iron germanide Fe13Ge2 (space group P-1) by DFT-r2SCAN → net magnetic moment 2.2 μB/atom
potassium thallium copper fluoride KTl2Cu2F7 (space group I4/mmm) by r2SCAN+U → net magnetic moment 0.0 μB/atom
Cs3 F10 Re2 S1 (space group I4/mmm) by DFT-r2SCAN → net magnetic moment 0.0 μB/atom
Zr2CoRu intermetallic (space group P4/mmm) by DFT-r2SCAN → net magnetic moment 0.3 μB/atom
SrLa3In2 intermetallic (space group Pmm2) by DFT-r2SCAN → net magnetic moment 0.2 μB/atom
La8IrSn2 intermetallic (space group C2/m) by DFT-r2SCAN → net magnetic moment 0.1 μB/atom
cadmium manganese bromide CdMn3Br8 (space group R-3m) by r2SCAN+U+rVV10 → net magnetic moment 0.0 μB/atom
uranium neptunium oxide UNpO4 (space group R-3m) by r2SCAN+U → net magnetic moment 0.8 μB/atom